Simulation summary

NH₂/NH-terminated amorphous Si₃N₄ after structural rearrangement, one impact of a neutral 25 eV Ar atom, incident along the normal, aimed at a point 0.1 Å from the middle of the widest gap between the top atoms, on a line that passes 1.87 Å from H 2.1 Å below the top and 0.54 Å from N 3.1 Å below the top, slab at 0 K, depths below the host's highest atom, negative above it; r²SCAN molecular dynamics (remark: one trajectory, not a mean; a learned potential made the glass); distance from the projectile to the nearest atom at 1.2 fs: 3.29 angstrom; distance from the projectile to the nearest atom at 7.1 fs: 2.78 angstrom; distance from the projectile to the nearest atom at 13 fs: 2.34 angstrom; distance from the projectile to the nearest atom at 19.2 fs: 1.94 angstrom; distance from the projectile to the nearest atom at 24.8 fs: 1.72 angstrom; distance from the projectile to the nearest atom at 27.8 fs: 1.79 angstrom